Cu2HfTe3 [P21/m] by PET-OMat-S (machine-learned potential) -> Voigt–Reuss–Hill shear modulus 18.50 GPa, modulus of elasticity (Hill average) 46.79 GPa, Poisson's ratio (Voigt–Reuss–Hill average) 0.264, longitudinal wave velocity of the polycrystalline aggregate 2.782 km s⁻¹, polycrystalline shear wave velocity 1.575 km s⁻¹, Debye temperature derived from elastic moduli 177.1 K
TaMo [Cmmm] by SCAN+rVV10 -> density of states within about 0.2 eV of the Fermi energy 0.664 states/eV per atom, mean Fermi velocity ⟨v_F⟩ 7.128 10⁵ m/s
AgAuIn2 [Amm2] by mBEEF (remark: doubtful: it includes the strain energy of another functional's geometry) -> formation energy from the elements -0.17 eV per atom
Sc2Pt2BiSb [P-4m2] by BEEF-vdW -> atomic volume 22.8 Å^3/atom
Fe2LaSbAs [Cmcm, #63] by DFT-PBEsol -> net magnetization 0.71 μB/atom
ZnMn3C [Pm-3m, #221], (110)-plane biaxial strain: +1.2% by DFT (r2SCAN) -> density of states within about 0.2 eV of the Fermi energy 0.382 states/eV per atom, spin polarisation in the vicinity of the Fermi level -12.49 %, maximum site-projected spin moment 3.259 μ_B, elastic strain energy 3.238 meV/atom, average in-plane normal stress (+ tensile, − compressive) 3.223 GPa [measured: unstrained ZnMn3C (cubic, Pm-3m): ordered moment 1.6 μB (for Mn, ferromagnetic cubic phase, between 233 K and 380 K)]
InGeS3 [C2/m, #12] by HSE06+D3(BJ) -> computed VBM–CBM gap 1.48 eV
L10 NiFe [P4/mmm] by LAK -> net magnetization 1.83 μB/atom [measured: Fe0.5Ni0.5 (alloy, Fm-3m): saturation moment per atom 1.56 μB (single crystal, 300 K, disordered, volume magnetization)]
CaNi2Sn2O7 [I4/mmm] by PBEsol+SOC (remark: not the ground state) -> net magnetization 0.31 μB/atom
TlSiO3 [P-31m, #162] by PBEsol+D3(BJ) -> atomic volume 14.4 Å^3/atom
PoCl [C2/m, #12], (001)-plane biaxial strain: +2.25% by DFT (LDA) (remark: doubtful: it relaxed to a cell whose proportions differ from the given one's by over 8%) -> elastic strain energy 5.935 meV/atom, average in-plane normal stress (+ tensile, − compressive) 1.371 GPa
Mn2ScSi2 [I4/mmm, #139] by hybrid DFT (HSE06) (remark: doubtful; without LO-TO splitting) -> ω_max(Γ) 497 cm^-1
KRbP2F8 [C2, #5] by PET-MAD-S 1.6 (machine-learned potential) (remark: without LO-TO splitting) -> ω_max(Γ) 785 cm^-1
SnZnBeSiAs4 [I-4, #82] by DFT-PBEsol -> formation energy from the elements -0.15 eV per atom
YTe [P4/nmm], on the lattice of ScTe by DFT (r2SCAN) -> ρ_ph(300 K) in the ab plane 20.57 μΩ·cm, c-axis ρ_e-ph at 300 K 127.9 μΩ·cm, λ 0.405, electronic mean free path ℓ at 300 K 6.854 nm
Ba2HfS4 [I4/mmm] by optPBE-vdW -> atomic volume 27.9 Å^3/atom
AlAgSc [P-6m2, #187] by AM05 -> atomic volume 18.4 Å^3/atom
GaIn3Sc4Sr4 [I4mm, #107], uniaxial ε_[110] = +2%, ε_⊥ = 0 by DFT (r2SCAN) -> lowest q = 0 optical phonon frequency ν_opt (minus sign if imaginary) 58.35 cm^-1
ZrHfO4 [Pc, #7], (001)-plane biaxial strain: -1% by DFT (r2SCAN) -> longest Zr bond length in the first coordination shell 2.250 Å, lattice strain Δd/d_0 of the (001) planes 0.672 %
InY2S [R-3m, #166], at the lattice parameters of Sc2InS by optB88-vdW (remark: doubtful) -> mean Fermi velocity ⟨v_F⟩ 4.367 10⁵ m/s
WMoNaK3O8 [P3m1, #156] by MACE-MPA-0 (machine-learned potential) -> atomic volume 18.6 Å^3/atom
Sr2Ca2Cd2P2BiSb [Cm, #8] by PET-OMAD-S (machine-learned potential) -> lowest q = 0 optical phonon frequency ν_opt (minus sign if imaginary) 41.64 cm^-1
VPb2O4 [I4/mmm, #139], at the lattice parameters of Ba2VO4 by DFT-PBEsol (remark: without LO-TO splitting) -> ω_max(Γ) 444 cm^-1
Fe5W [P-62m, #189] by RPA@PBEsol (remark: doubtful: it includes the strain energy of another functional's geometry) -> formation energy from the elements 0.19 eV per atom